Formula  Space group  Case  Functional  Remark  Result
LiMgInF6  P321  -  DFT-r2SCAN  -  magnetic moment 0.0 μB/atom
K2SnS3  Pnma  -  DFT-HSE06  -  calculated band gap 1.8 eV
CsSi3BP4  P21/m  -  G₀W₀@r2SCAN  -  calculated band gap by G0W0 0.24 eV
PtTlPb  P4/mbm  (100) facet  r2SCAN+rVV10  -  surface energy 0.6 J/m2
Sr3TiN3H  Cmcm  -  r2SCAN+rVV10  -  calculated band gap 1.1 eV
TlNbF8  P-1  -  r2SCAN+rVV10  -  shear modulus 7 GPa; Young's modulus 17 GPa
Zr3O  P321  -  DFT-r2SCAN  -  mean surface energy of the equilibrium shape 1.37 J/m²; share of the equilibrium shape on its main form of face 45 %; flatness of the equilibrium shape 2; elongation of the equilibrium shape 1; sphericity of the equilibrium shape 0.85; formation energy of a 5 nm particle -1.226 eV per atom
La3AlBr3  Pm-3m  (100) facet  the study of adsorption in HSE06 (starting from r2SCAN+rVV10's structures)  -  adsorption energy of H by HSE06 -0.35 eV
TiPt5Si  P4/mmm  -  DFT-PBEsol  -  formation energy -0.9 eV/atom
K4Cu2Te2S  Pbcn  (101) surface  DFT-r2SCAN  perhaps lowered by a distortion  surface energy 0.2 J/m2
PbCr2Sn3O8(PO4)4  P1  -  r2SCAN+rVV10  -  density 4.05 g/cm³; energy above competing phases 49 meV/atom; cohesive energy 5.04 eV/atom
Cr4C3N  Pmm2  -  DFT-r2SCAN  -  formation energy -0.1 eV/atom
Tl(OH)F2·H2O  Cm  -  r2SCAN+rVV10  -  bulk modulus 70 GPa
Ti3NbN4  I4/mmm  -  DFT-r2SCAN  -  density 6.18 g/cm³; energy above competing phases 55 meV/atom; cohesive energy 6.68 eV/atom; states at Fermi level 0.44 per eV per atom
ilmenite KSbO3  -  (0001) facet  r2SCAN+rVV10  -  surface energy 0.4 J/m2
SrIn2S4  I422  -  DFT-HSE06  -  calculated band gap 3.3 eV
Cu2CoMnO4  P2/m  -  r2SCAN+U  -  formation energy -1.3 eV/atom
α-AgGaO2  R-3m  -  r2SCAN+rVV10  -  magnetic moment 0.0 μB/atom
BaH2  Fm-3m  -  DFT-r2SCAN  -  shear modulus 19 GPa; Young's modulus 46 GPa
CsScSe2  R-3m  -  DFT-HSE06  -  volume 29 Å³/atom
CaAl2Si2-type BaMg2As2  -  -  DFT-HSE06  -  calculated least direct gap 2.16 eV; calculated band gap with spin-orbit coupling 1.57 eV
Ra2ScZrO5F  P4mm  -  DFT-HSE06  -  calculated band gap 4.3 eV
PbZr2O6  P21/c  -  DFT-r2SCAN  -  density 7.27 g/cm³
Rb3Tl4I7  R3  -  DFT-r2SCAN  -  bulk modulus 14 GPa